Calculated properties

According to GGA-PBE, monoclinic AlYLa₂O₆ [Pm] has an effective mass of electrons of 0.55 mₑ. According to r²SCAN, rhombohedral Mg₂GeSiO₆ [R3] (biaxially strained by +0.5% in the (0001) plane) has an effective mass of electrons of 0.41 mₑ.